Calculated properties

tetragonal CaMgZn2Al(100) surface (I-4m2), 10.5 Å thick film by DFT (LDA) => density of states within about 0.2 eV of the Fermi level 0.563 states/eV per atom
tetragonal ordered Hg0.75Zn0.25Te(100) surface (I-42m), 6.4 Å thick film by SevenNet-0 (machine-learned potential) (remark: doubtful: the cells may differ in a second way, such as a distortion that only some of them made, so their differences needn't come from the stated change) => surface energy 0.28 J/m²
SrSnO3 (Imma), Si substituting for Sn, 8.33% Si by hybrid DFT (HSE06) => lattice constant a 5.669 Å, lattice constant b 7.983 Å, lattice constant c 5.705 Å, mean distance from the doped site to its 6 nearest neighbours 1.854 Å, change in volume per atom -2.180 %
monoclinic La2AgSi (P2_1/m), neutral lanthanum antisite on the silver site, pure-element reservoirs, 32-atom supercell by DFT-PBEsol => formation energy 0.55 eV
BeHfSi (P63/mmc), (11-20) surface, 7.4 Å film by GAM => work function 4.70 eV
Ti4Ir3 (P-1), neutral Ir vacancy (site 3 of 3), 28-atom cell by OFR2 => density of states within about 0.4 eV of the Fermi level 0.819 states/eV per atom
tetragonal GaAl5As6 (P-4m2) by DFT (r2SCAN) => calculated widest gap near the Fermi level 1.787 eV, calculated gap between filled and empty levels 1.787 eV
tetragonal Ag2Cu3(110) surface (P4/mmm), 7.9 Å thick film by hybrid DFT (HSE06) (remark: doubtful: it includes the strain energy of another functional's geometry) => surface energy 1.08 J/m²
chalcopyrite AgGaS2, germanium at the silver position, 1 in every 8 substituted by DFT-PBEsol => calculated widest gap near the Fermi level 0.712 eV, calculated gap between filled and empty levels 0.000 eV; vs experiment: undoped AgGaS2 (chalcopyrite, I-42d): band gap = 2.7 eV (298 K)
tetragonal VPd9Sn2 (P4/mmm), indium at the tin position, 1 in every 4 substituted by DFT (LDA) (remark: doubtful) => net spin moment of the cell 1.406 μB
orthorhombic Fe5Ni3B4 (Amm2), neutral iron-site vacancy (site 1 of 4), 36-atom simulation cell by DFT (r2SCAN) => mean outward shift of the defect site's first shell of neighbours -0.032 Å, largest shift of a host atom 0.098 Å
rhombohedral Ga4AlP3As2(11-20) surface (R3m), 5.9 Å thick film by TM => ionization energy 5.38 eV
orthorhombic MgCd2Hg2Te5(010) surface (Imm2), 9.2 Å thick film by hybrid DFT (HSE06) => mean distance to the nearest neighbour 2.776 Å, distance between the film's outermost nuclei 7.469 Å, shortest distance between two atoms 2.739 Å
triclinic H3CdSI3 (P1), sheet, 4 ML by DFT (LDA) => electron effective mass 0.39 electron masses
rhombohedral Rh3Cu(11-20) surface (R-3m), 4.0 Å thick film by hybrid DFT (HSE06) => density of states within about 0.2 eV of the Fermi level 0.674 states/eV per atom
orthorhombic La5NiTe2(010) surface (Pbam), 12.5 Å thick film by HSEsol => density of states within about 0.2 eV of the Fermi level 0.746 states/eV per atom
kesterite Cu2ZnGeS4 (I-4), palladium at the copper position (site 1 of 2), 1 in every 8 substituted by SCAN+rVV10 => calculated gap between filled and empty levels 0.000 eV
trigonal Hf2ZrC3 (P-3m1) by DFT (LDA) => density of states within about 0.4 eV of the Fermi level 0.153 states/eV per atom
FrRb2Au3 (P4/mmm), neutral Fr vacancy, 24-atom cell, from the pure elements by DFT-PBEsol => formation energy 2.40 eV
triclinic CuC2NH2Br (P-1), sheet, layer count 1 by HSE06+D3 => calculated smallest direct gap 2.120 eV
tetragonal Ti2Nb5Mo (I4/mmm), tungsten at the niobium position (14-fold site), 1 in every 20 substituted by rev-vdW-DF2 (remark: doubtful: it includes the strain energy of another functional's geometry) => substitution energy -0.01 eV
hexagonal MgTi5(11-20) surface (P-6m2), 8.8 Å thick film by HISS => density of states within about 0.2 eV of the Fermi level 0.407 states/eV per atom
tetragonal Ta3In(110) surface (P4/mmm), 12.1 Å thick film by DFT (r2SCAN) => density of states within about 0.2 eV of the Fermi level 0.661 states/eV per atom
Ta2AlC MAX phase (P6_3/mmc), mercury at the aluminum position, 1 in every 8 substituted by DFT (r2SCAN) => density of states within about 0.4 eV of the Fermi level 0.313 states/eV per atom
Rb2CaAgF6 (P4/mmm), neutral F vacancy (next to 2 Ca), 30-atom cell, from the pure elements by PET-MAD-S 1.6 (machine-learned potential) => formation energy 2.99 eV
tetragonal Hf4TiCN4 (I4/m), neutral titanium antisite on the hafnium site, 30-atom simulation cell by hybrid DFT (HSE06) => density of states within about 0.4 eV of the Fermi level 0.279 states/eV per atom
orthorhombic SrAg2GaSn (Imm2) by DFT-PBEsol => formation energy -0.36 eV per atom
HfV2P (Cmcm) by hybrid DFT (HSE06) => calculated band gap 0.00 eV
TiAl3-type Pd3In (I4/mmm), lithium at the indium position, 1 in every 8 substituted by rMS-RPBEl => density of states within about 0.4 eV of the Fermi level 0.756 states/eV per atom
NbV2C2 (R-3m), (11-20) surface, 7.5 Å film by DFT (LDA) => density of states within about 0.2 eV of the Fermi level 0.669 states/eV per atom, spin polarisation near the Fermi level 3.83 %, largest spin moment on one atom 0.480 μB
TiIrCoSi (F-43m), In substituting for Si, 1 in 8 by DFT (r2SCAN) (remark: not the ground state) => net spin moment of the cell 15 μB, largest spin moment on one atom 1.614 μB
RbCa2Cl5 (Immm), neutral Cu interstitial, 32-atom cell, from the pure elements by DFT-PBEsol => formation energy 3.39 eV